DFT results

Calculations on beryllium on a titanium site at an I2-type (0001) stacking fault in hexagonal Ti (titanium) [P63/mmc] with r2SCAN (remark: not checked against measurements; this method probably overstates the magnetism) yield a segregation energy at the site closest to the fault plane (negative = bound) of -0.098 eV and an E_seg at the most stable site near the fault, negative for binding of -0.112 eV.